Simulation summary

pyroxene-type BiGaO$_{3}$(001) surface, d$_{slab}$ = 14.9 Å / HSE06 hybrid DFT / mean distance to the nearest neighbour 1.896 Å / distance between the film's outermost nuclei 12.73 Å / shortest distance between two atoms 1.736 Å
Sr$_{2}$SiO$_{4}$(010) surface [Fddd, No. 70], d$_{slab}$ = 5.1 Å / HSE06 hybrid DFT / mean distance to the nearest neighbour 1.883 Å / distance between the film's outermost nuclei 4.203 Å / shortest distance between two atoms 1.627 Å
TaIrSi(001) surface [Pnma, No. 62], d$_{slab}$ = 14.5 Å / r2SCAN meta-GGA / mean distance to the nearest neighbour 2.476 Å / distance between the film's outermost nuclei 13.03 Å / shortest distance between two atoms 2.366 Å
AgGa$_{2}$Al$_{3}$(010) surface [C2/m, No. 12], d$_{slab}$ = 4.3 Å / r2SCAN meta-GGA / mean distance to the nearest neighbour 2.788 Å / distance between the film's outermost nuclei 2.939 Å / shortest distance between two atoms 2.757 Å
WAlO$_{4}$(010) surface [P2$_{1}$/c, No. 14], d$_{slab}$ = 6.8 Å / r2SCAN meta-GGA / mean distance to the nearest neighbour 1.844 Å / distance between the film's outermost nuclei 6.494 Å / shortest distance between two atoms 1.797 Å
Ti$_{2}$ZnN, (10-10) film, about 13 Å thick, with chromium in place of the outermost titanium / DFT (PBEsol) / mean distance to the nearest neighbour 2.176 Å / height between the outermost atoms 11.22 Å / distance from a replaced site to the nearest atom of the rest of the film 1.920 Å
K$_{2}$LiInAs$_{2}$(110) surface [Cmce, No. 64], d$_{slab}$ = 9.9 Å / HSE06 hybrid DFT / mean distance to the nearest neighbour 2.842 Å / distance between the film's outermost nuclei 8.379 Å / shortest distance between two atoms 2.501 Å
NiSe, (110) film, about 9 Å thick, with tellurium in place of the outermost selenium / DFT (PBEsol) / mean distance to the nearest neighbour 2.253 Å / height between the outermost atoms 8.822 Å / distance from a replaced site to the nearest atom of the rest of the film 2.427 Å
TaNb$_{2}$CrN$_{2}$(100) surface [P4/nmm, No. 129], d$_{slab}$ = 9.2 Å / r2SCAN meta-GGA / mean distance to the nearest neighbour 2.086 Å / distance between the film's outermost nuclei 8.186 Å / shortest distance between two atoms 1.964 Å
Nb$_{5}$Pd$_{4}$Au(101) surface [P4/mmm, No. 123], d$_{slab}$ = 11.1 Å / r2SCAN meta-GGA / mean distance to the nearest neighbour 2.734 Å / distance between the film's outermost nuclei 10.29 Å / shortest distance between two atoms 2.625 Å
Nb$_{3}$Mo$_{2}$Ru(010) surface [Cmmm, No. 65], d$_{slab}$ = 6.7 Å / r2SCAN meta-GGA / mean distance to the nearest neighbour 2.697 Å / distance between the film's outermost nuclei 4.436 Å / shortest distance between two atoms 2.635 Å
fergusonite YTaO$_{4}$(110) surface [C2/c, No. 15], d$_{slab}$ = 4.7 Å / HSE06 hybrid DFT / mean distance to the nearest neighbour 1.928 Å / distance between the film's outermost nuclei 4.097 Å / shortest distance between two atoms 1.821 Å